Hg2MgSSe2 (P3m1, no. 156) by hybrid DFT (HSE06) -> mean electron effective mass 0.07 electron masses
BiSc3Se4Te2 (Cm, no. 8) by DFT-LDA -> mean electron effective mass 0.53 electron masses
Al5P2As2Sb (Imm2) by DFT (PBEsol) -> mean electron effective mass 0.33 electron masses
ordered Hg0.25Cd0.25Zn0.5Se (Pmm2, no. 25) by DFT (r2SCAN) -> mean electron effective mass 0.08 electron masses
GeMgS4Zn (I-4, no. 82) by vdW-DF-cx -> mean electron effective mass 0.27 electron masses
Br4Cl2PbRbSb (C2, no. 5) by revTPSS -> mean electron effective mass 0.75 electron masses
ordered Cs0.5Rb0.5MgBi (P4mm, no. 99) by optB88-vdW -> mean electron effective mass 0.06 electron masses
AgCsSe2Zn (Cmme, no. 67) by N12 -> mean electron effective mass 0.25 electron masses
Ag2AlBSe2Te2 (C2, no. 5) by DFT-LDA -> mean electron effective mass 0.13 electron masses
ordered Zn0.2Cd0.8S0.8Te0.2 (I-4, no. 82) by rSCAN -> mean electron effective mass 0.14 electron masses
Ba2BiI (R-3m, no. 166) by SG4 -> mean electron effective mass 0.35 electron masses
AlHgISe (P3m1, no. 156) by DFT (PBEsol) (remark: doubtful: it relaxed to a cell whose proportions differ from the given one's by over 8%) -> mean electron effective mass 0.18 electron masses
Al2C2Sr (P-3m1, no. 164) by TASK -> mean electron effective mass 0.35 electron masses
AlSiTe3 (C2/m, no. 12) by r2SCAN+rVV10 -> mean electron effective mass 0.44 electron masses
LiNOZr (Pmmn, no. 59) by DFT (PBEsol) -> mean electron effective mass 0.67 electron masses
As5Ga5InSb (P3m1, no. 156) by HISS -> mean electron effective mass 0.07 electron masses
GePb4S3Se2 (I4mm, no. 107) by DFT (r2SCAN) -> mean electron effective mass 0.30 electron masses
GaGeNaSSe3 (P1, no. 1) by DFT (r2SCAN) -> mean electron effective mass 0.40 electron masses
PbCd5Se6 (R3) by mBJ -> mean electron effective mass 0.27 electron masses
HgI4SnTl2 (C2/m, no. 12) by BLYP (remark: doubtful: it relaxed to a cell whose proportions differ from the given one's by over 8%) -> mean electron effective mass 0.48 electron masses
Cu2GeMgSe4 (I-42m, no. 121) by LAK -> mean electron effective mass 0.14 electron masses
ordered Rb0.5Li2.5H2At (C222, no. 21) by DFT (r2SCAN) -> mean electron effective mass 0.82 electron masses
BeCd4S4Se (R3m, no. 160) by DFT (PBEsol) -> mean electron effective mass 0.13 electron masses
BeP2Sb2Si2Zn (C2, no. 5) by DFT (r2SCAN) (remark: doubtful) -> mean electron effective mass 0.34 electron masses
LiN2Ta (I-42d, no. 122) by hybrid DFT (HSE06) -> mean electron effective mass 0.50 electron masses
AuBrClCs4I (P2/m, no. 10) by mBEEF -> mean electron effective mass 0.74 electron masses
BaBi2O4 (Cmcm, no. 63) by DFT (PBEsol) -> mean electron effective mass 0.61 electron masses
Na3O4V (P-43m, no. 215) by DFT (r2SCAN) (remark: doubtful) -> mean electron effective mass 2.98 electron masses
ordered Cs0.5Rb0.5LiMgO2 (Cm, no. 8) by DFT (r2SCAN) -> mean electron effective mass 0.43 electron masses
ordered CdS0.2Se0.8 (R3m, no. 160) by DFT-LDA -> mean electron effective mass 0.04 electron masses
AgPt2S3 (P-3m1, no. 164) by LMBJ -> mean electron effective mass 0.37 electron masses
Al4GeSb2Te (I-42m, no. 121) by MS0 (remark: doubtful) -> mean electron effective mass 0.27 electron masses